Calculated properties

| Crystal | Space group | Case | Theory | Remark | Result |
|---|---|---|---|---|---|
| CdMgSeTe | R3m, no. 160 | - | PET-OMat-S+D3(BJ) (machine-learned potential) | without LO-TO splitting | highest zone-center phonon frequency 252 cm-1 |
| Mg5PdIn | P4/mmm | - | DFT-PBEsol | - | volume 21 Å³/atom |
| Y6Cu4AgAu | I4/mmm | - | MACE-MPA-0 (machine-learned potential) | - | formation energy -0.4 eV/atom |
| Ba3CaGe2O8 | P-3m1, no. 164 | - | hybrid DFT (HSE06) | - | volume 16 Å³/atom |
| Fe-Al compound FeAl5 | P-62m, no. 189 | - | DFT (r2SCAN) | - | net magnetic moment 0.1 μB/atom |
| Mn-Co compound Mn5Co | Cmmm, no. 65 | - | DFT-PBEsol | doubtful: the run may have ended in a false, metastable or unconverged electronic or spin state | volume 10 Å³/atom |
| Ce3Ge2Pt4Si2 | Immm, no. 71 | at 6 GPa | DFT-PBEsol | - | longest distance from Ge to its first shell of neighbours 2.440 Å; change in volume -4.163 % |
| As2CsO7V | C2, no. 5 | +4.5% biaxial strain in the (010) plane | hybrid DFT (HSE06) | - | calculated band gap 3.3 eV |